Computed values

When Al(CH3CH(CH3)O)Cl/Al3Ti(110) (Al termination) is calculated with rev-vdW-DF2, the d_Al–Cl of the adsorbed species is 2.16 angstrom.